First-principles data

According to DFT-r2SCAN, PtRhMg4Ge2 (P-6m2) has an unscreened plasma frequency of 4.57 eV, a r.m.s. Fermi speed of 9.15 ×10⁵ m/s, a figure of merit ρ_0λ of 21.9 ×10⁻¹⁶ Ω m², a min. plasma freq. of 0.91 eV, a plasma frequency along the direction where it is highest of 5.57 eV and a product of bulk resistivity and mean free path (ρ_0λ) along the optimal axis of 14.9 ×10⁻¹⁶ Ω m².